Simulation summary

- monoclinic calcium gallogermanate (Ca$_{3}$Ga$_{2}$Ge$_{4}$O$_{14}$) [C2]: an optimally tuned hybrid (PBE-based) tuned share of exact exchange at short range 27.1 %, spread of the Wannier function that it's tuned on 0.96 Å²
- triclinic W$_{7}$TiZn$_{16}$O$_{32}$ [P1], no spin: r2SCAN+U volume 13.4 Å³/atom
- Ba3Au4Ga4 [Immm]: DFT (r2SCAN) calculated band gap 0.00 eV
- B1 lanthanum monoantimonide: DFT (PBEsol) net moment 0.00 μB/atom
- Nb7IrGa24 [P4/mmm]: DFT (r2SCAN) density 8.36 g/cm³, energy above competing phases 71 meV/atom, cohesive energy 4.04 eV/atom, states at Fermi level 0.28 per eV per atom
- Ta2NbAu2 [I4/mmm], dilute Cu solute: DFT (r2SCAN) heat of solution of Cu 0.10 eV, heat of solution of Cu at saturation 0.14 eV, change of volume by one atom of Cu -4.7 Å³, excess of the heat at saturation over that from the element 0.04 eV
- orthorhombic Be$_{2}$HgSe$_{3}$ [Fdd2]: r2SCAN+rVV10 mean electron mass 0.24 m_e
- orthorhombic Al$_{5}$Rh$_{3}$Ca$_{2}$ [Ibam], (100) face: DFT (r2SCAN) surface energy 1.26 J/m2
- SnNb2O6 [C2/c]: DFT (r2SCAN) density 5.67 g/cm³, energy above competing phases -29 meV/atom, cohesive energy 6.27 eV/atom
- monoclinic InPt$_{2}$Ba$_{2}$ [C2/c]: r2SCAN+rVV10 density 9.54 g/cm³, energy above competing phases -9 meV/atom, cohesive energy 4.68 eV/atom, states at Fermi level 0.30 per eV per atom
- trigonal ZrTiS$_{4}$O$_{16}$ [P-3], no spin: r2SCANh density 3.06 g/cm³
- monoclinic SnCdAg$_{2}$Se$_{2}$S$_{2}$ [C2]: HSEsol net moment 0.00 μB/atom
- monoclinic NiFeSb$_{4}$ [P2/m], (010) face: DFT (r2SCAN) work function 4.50 eV
- rhombohedral VY$_{3}$O$_{6}$ [R-3], (01-12) face, on: cation: r2SCAN+U adsorption energy of CO on a metal or metalloid ion -0.67 eV
- cubic InPtMg [F-43m]: DFT (r2SCAN) energy of formation -0.68 eV/atom
- monoclinic Hg$_{2}$PbI$_{6}$ [C2/c]: hybrid DFT (HSE06) calculated least direct gap 2.76 eV, calculated band gap with spin-orbit coupling 2.19 eV
- orthorhombic ZrLa$_{2}$O$_{5}$ [Pnma], neutral La vacancy: DFT (r2SCAN) change of the net moment by a vacancy 1 μB
- AcAlO3 [Pm-3m]: a calculation of effective masses (r2SCAN on HSE06's structure, without spin-orbit coupling) mean hole mass 1.46 mₑ, hole mass in the lightest direction 1.46 mₑ, hole mass in the heaviest direction 1.46 mₑ, density-of-states mass of the holes 6.66 mₑ, holes' distance to the next band at their edge 0.00 eV, holes' least distance to the next band, among the states near their edge 0.00 eV
- C2F4 [P21/c], interstitial H: r2SCAN+rVV10, against HSE06's band edges defect's deepest level, from the nearer band edge 2.79 eV, defect's acceptor level, above the valence-band top 3.85 eV, formation energy of interstitial H⁺ at the valence-band top 0.76 eV
- rhombohedral WBi$_{6}$O$_{12}$ [R-3], (11-20) face: DFT (r2SCAN) surface energy 0.29 J/m2
- TaNb2Ru3 [Pmma], (100) surface: DFT (r2SCAN) work function 4.39 eV
- orthorhombic SnTiSb [Fddd], (011) face: the study of adsorption in HSE06 (starting from r2SCAN's structures) adsorption energy of H by HSE06 -0.03 eV
- triclinic Mo$_{7}$VBa$_{24}$O$_{48}$ [P1]: DFT (r2SCAN) volume 16.1 Å³/atom
- triclinic Al$_{15}$InAg$_{16}$Se$_{8}$S$_{24}$ [P1]: r2SCANh calculated band gap 2.83 eV